With r2SCAN+rVV10, we obtain for Ag (100) [Fm3̄m] on a TiSb₂ (110) [I4/mcm] substrate a work of interfacial separation of 1.71 J m-2, a smallest cross-interface atomic separation of 2.61 angstrom and a junction contact potential of -0.502 eV. Calculations on monolayer YOBr stacked on monolayer MoSi₂N₄ with r2SCAN+rVV10 yield a binding energy Eb of 15.0 meV Å⁻², an interlayer spacing of 3.38 angstrom and an interface dipole potential step of 0.0149 eV. Calculations on Cmcm ScSi(010) on P21/c HfO2(11-1) with r2SCAN+rVV10 (remark: this method failed a lab check: work of separation) yield a work of interfacial separation of 1.51 J m-2. With r2SCAN+rVV10, we obtain for Al (111) [Fm3̄m] on a GeAsSe (001) [Pnna] substrate, coincidence cell 2 a smallest cross-interface atomic separation of 2.45 angstrom and an interfacial dipole energy of -0.520 eV. With r2SCAN+rVV10, we obtain for Ir(001) on V2O5(001) (shcherbinaite structure) an interfacial separation of 1.63 angstrom. Calculations on Co₂Fe₈Ga (space group C2/m) with r2SCAN yield an incompressibility of 175 GPa. Calculations on Cu (111) [Fm3̄m] on a PdCu₃ (111) [Pm3̄m] substrate with r2SCAN+rVV10 yield a work of interfacial separation of 3.77 J m-2, a smallest cross-interface atomic separation of 2.51 angstrom and a junction contact potential of -0.141 eV. With r2SCAN+rVV10, we obtain for NbAu₂ (112̄0) [P6/mmm] on a SrMg₂As₂ (101̄1) [P3̄m1] substrate (remark: this method failed a lab check: work of separation) a work of interfacial separation of 1.48 J m-2.